First-principles data

Task: estimate the HSE06 result for CoMnSi₂Ti in I-4m2 (remark: doubtful: it includes the strain energy of another functional's geometry).
Answer: heat of formation -0.33 eV per atom

Q: What does LDA give for Hf₃SSe₃Te₂ in Cm (uniaxial [010] strain of -0.75%)?
A: The density of electronic states g(E) within roughly 0.2 eV on either side of the Fermi level is 0.115 states/eV per atom.